First-principles data

orthorhombic magnesium manganese silicate (space group Pnma, No. 62) was studied in PBE+U, where its net magnetic moment equals 0.00 μB per atom.
Within PBE, hexagonal Ru₂Co₃Ni₅ (space group P-6m2, No. 187) is found to have a net magnetic moment of 0.70 μB per atom.
trigonal FeNiPBr (space group P3m1, No. 156) was studied in LDA, where its net magnetic moment equals 0.06 μB per atom.
Within vdW-DF-C09, Bi2RuGaO6 (space group P4/mmm) (at 8 GPa) is found to have a net magnetic moment of 0.07 μB per atom.
Within PBE, trigonal WCo₂ (space group P-3m1, No. 164) (remark: doubtful) is found to have a net magnetic moment of 0.37 μB per atom.
Within PBE+U, monoclinic LiMnAs₂O₇ (space group C2, No. 5) is found to have a net magnetic moment of 0.00 μB per atom.
SrFeCO2 (space group P4/mmm) was studied in WC, where its net magnetic moment equals 0.33 μB per atom.
hexagonal CoAgCu₂ (space group P6/mmm, No. 191) was studied in PBEsol, where its net magnetic moment equals 0.44 μB per atom.